Calculated properties

Task: estimate the DFT-r2SCAN result for a neutral Fe-on-La antisite in LaTi2FeO6 (space group R3) (40-atom cell).
Answer: density of electronic states g(E) within roughly 0.4 eV on either side of the Fermi level 0.353 states/eV per atom, spin polarization near the Fermi level -84.48 %, M_tot per cell 17 Bohr magnetons and maximum local spin moment 3.668 Bohr magnetons

Task: estimate the DFT-r2SCAN result for a neutral niobium-site vacancy in Hf-Ta-Nb compound HfTa₂Nb₂ (space group R-3m) (periodic cell with 35 atoms).
Answer: density of electronic states g(E) within roughly 0.4 eV on either side of the Fermi level 1.185 states/eV per atom

Q: What does MS-B86bl give for As substituting for Sc (8-fold site) in Sc5Si3 (space group P63/mcm) (1 in 20)?
A: The density of electronic states g(E) within roughly 0.4 eV on either side of the Fermi level is 0.623 states/eV per atom.

Q: What does HSE12s give for the Ir-Rh compound IrRh (space group Pmmn)?
A: The density of electronic states g(E) within roughly 0.4 eV on either side of the Fermi level is 0.813 states/eV per atom.